Computed values

bixbyite Dy<sub>2</sub>O<sub>3</sub>(1 1 1) surface
functional: r2SCAN meta-GGA
surface energy γ: 1.10 J m⁻²

Hf<sub>2</sub>NbC<sub>2</sub>(1 0 -1) surface (space group C2/c, #15)
functional: r2SCAN meta-GGA
surface energy γ: 2.01 J m⁻²